DFT results

Ir2TaGa [P6_3/mmc] by DFT-PBE -> magnetization M 0.0 Bohr magnetons per atom
Co2F3 [C2/c] by r2SCAN+U (remark: the magnetic order is undecided) -> magnetization M 0.0 Bohr magnetons per atom
CeOsSi [P4/nmm] by DFT (r2SCAN) -> magnetization M 0.0 Bohr magnetons per atom
AgAl3S5 [Cm] by r2SCANh -> magnetization M 0.0 Bohr magnetons per atom
Zn2MnO3 [Cm] by r2SCAN+U -> magnetization M 0.0 Bohr magnetons per atom
BaCoMnOS2 [P2_1/m] by hybrid DFT (HSE06) -> magnetization M 0.0 Bohr magnetons per atom
CeCd [P4/mmm] by DFT (r2SCAN) -> magnetization M 0.0 Bohr magnetons per atom
Hg3AuO2Br [Cc] by r2SCAN+rVV10 -> magnetization M 0.0 Bohr magnetons per atom
magnesium fluoride [Fd-3m] by r2SCAN+U -> magnetization M 0.0 Bohr magnetons per atom
NaBaCoFeO4 [Pc] by DFT (r2SCAN) -> magnetization M 0.0 Bohr magnetons per atom
TaCo3 [R-3m] by DFT (r2SCAN) -> magnetization M 0.5 Bohr magnetons per atom
TiRh3 [Pm-3m] by DFT-PBE -> magnetization M 0.0 Bohr magnetons per atom